First-principles data

formula  space group  method  remark  result
Ca2 Cd1 Cl9 Cs3  P3̄m1  r²SCAN+rVV10  -  energy above hull 0.0 meV/atom; cohesive energy 3.74 eV/atom; density 3.35 g/cm³
Bi4 La1 Pd4  I4/m  r²SCAN+rVV10  metallic, and in good metals electrons carry most of the heat  bulk over shear modulus 3.36; longitudinal sound speed 3.01 km/s; transverse sound speed 1.39 km/s; mean sound speed 1.57 km/s; Debye temperature 160 K; minimum lattice thermal conductivity 0.38 W/(m K)
Ge2 La1 Nb1 Ru1  I4̄m2  r2SCAN  -  quadrupole coupling size (Nb) 20.0 MHz; highest NQR line (Nb) 3.34 MHz; field gradient Vzz (Ru) 6.68 ×10²¹ V/m²; field gradient's asymmetry (Ru) 0.00; quadrupole coupling size (Ru) 74.3 MHz; highest NQR line (Ru) 22.3 MHz
Br6 Hf1 Pu1  C2/m  r²SCAN+rVV10 shifted to the HSE06 gap  -  electronic permittivity 19.2; refractive index at 589 nm 1.95; birefringence at long wavelengths 4.785; birefringence at 589 nm 0.422; onset of direct absorption at 1 per μm 0.32 eV; computed onset above band gap 0.00 eV